First-principles data

compound, symmetry, theory, mean distance from the Zn site to its 12 nearest neighbours [Å]
ZnSb2SeSCl2, Cm, DFT-PBEsol, 3.354